Formula & System & Theory & Remark & net Al growth per cycle at 100 °C [atoms/nm²] & net Cu growth per cycle at 100 °C [atoms/nm²] \\
\hline
thermal ALD of CuAl on Al/Cu-terminated η2-CuAl(001) (axes b < c < a) from [CuCl]3, then Al(CH3)2Cl, then H2 & doses: 10 Pa for 2 s then 100 Pa for 10 s then 100 Pa for 10 s, with 5 s purges & a mean-field microkinetic model on r²SCAN+rVV10//rev-vdW-DF2 (worse than guessing on published processes) & this model missed its lab check; growth may be false or begin too cold, as the functionals may put it too far downhill; growth from the precursor alone may be false; saturation is unsure, as dense layers rebuild the surface; self-limited growth, off the film's composition & 0.00 & 11 \\